[PBEsol] Nb₅CN₄ [I4/m]: lattice constant a = 6.977 Å, lattice constant c = 4.368 Å
[PET-MAD-S 1.6 (machine-learned potential)] In₄AlP₂As₃ (100) [I4̄m2], d_slab = 6.3 Å: surface energy = 0.73 J/m²
[r2SCAN] MnB₂ [P6/mmm], neutral boron vacancy (V_B), B-rich case, periodic cell with 24 atoms (remark: doubtful: it includes the strain energy of another functional's geometry): formation energy = 0.79 eV
[HSE06@PBE] Pb2Sn4S3Se3 [Pm], neutral Sn-on-Pb antisite (next to 4 S and 2 Se), 24-atom cell (remark: doubtful: the k-points may have missed a band edge, or a crossing of bands): calculated gap between filled and empty levels = 0.000 eV
[PBE] Mg₂SnO₄ [Pbam]: calculated smallest direct gap = 2.743 eV
[PBE] Ti₃NbSi₈ [Cm]: density of states within about 0.4 eV of the Fermi level = 0.351 states/eV per atom
[PBE] MgNi₂AgGe₂ (100) [Pmn2₁], d_slab = 6.1 Å: surface energy = 1.06 J/m²
[HSE06@PBE] wurtzite CdSe [P63mc], (11-20) surface, 4.3 Å film: electron affinity = 3.50 eV; vs expt.: CdSe (wurtzite, P63mc): electron affinity = 4.95 eV (300 K)